DFT results

When TiRuPtCu (Pmmm) is calculated with r²SCAN+rVV10, the ΔH_f is -0.5 eV/atom.

We ran MACE-MPA-0 (machine-learned potential) on Li5Zn4 (P-3m1) and found that its average volume per atom is 15 Å^3/atom.

When NbSnS2Se2 (P-6m2) (at 1 GPa) is calculated with rVV10, the DOS near E_F (about ±0.2 eV) is 0.621 states/eV per atom.

We ran GGA-PBEsol on BaZrN2 (I-42d) and found that its lowest zone-centre optic mode frequency (negative when imaginary) is 101.2 cm⁻¹, its orientationally averaged electronic relative permittivity ε_r,∞ is 6.995, its long-wavelength refractive index n_∞ averaged over polarisation directions is 2.645 and its optical anisotropy Δn (n_e − n_o) is -0.151.

When LiIrSe2 (R-3m) is calculated with r²SCAN (remark: without LO-TO splitting), the maximum zone-center phonon frequency (no LO-TO splitting) is 209 cm⁻¹.

When InAlO3 (R3m) is calculated with SevenNet-0+D3(BJ) (machine-learned potential), the c44 is 94.56 GPa, the Poisson's ratio (Hill) is 0.317, the longitudinal sound velocity v_l (polycrystalline) is 7.154 km s⁻¹, the transverse acoustic velocity v_T in polycrystalline form is 3.705 km s⁻¹ and the Θ_D (elastic) is 554.1 K.

When CsKAgF5 (Pmmm) is calculated with r²SCAN, the DOS near E_F (about ±0.4 eV) is 0.429 states/eV per atom.

We ran r²SCAN on RbCsMgBrCl3 (I4mm) ((001) in-plane biaxial strain of +1%) and found that its lowest zone-centre optic mode frequency (negative when imaginary) is 48.17 cm⁻¹.

We ran rVV10 on ZrTi2Se6 (P-3m1) and found that its bulk modulus B is 38 GPa.

We ran SevenNet-0 (machine-learned potential) on Ba2SrAl2AsP3 (Cm) and found that its Voigt–Reuss–Hill shear modulus is 16.57 GPa, its Hill-averaged Young's modulus is 43.14 GPa, its Poisson's ratio (Hill) is 0.302, its longitudinal sound velocity v_l (polycrystalline) is 3.838 km s⁻¹, its transverse acoustic velocity v_T in polycrystalline form is 2.046 km s⁻¹ and its Θ_D (elastic) is 226.2 K.

When Ru3Zn (P-6m2) is calculated with optB86b-vdW, the DOS near E_F (about ±0.2 eV) is 0.608 states/eV per atom and the average Fermi velocity is 4.880 10⁵ m/s.

We ran GGA-PBEsol on LuAuTe2 (R-3m) (remark: doubtful) and found that its static dielectric constant κ is 13.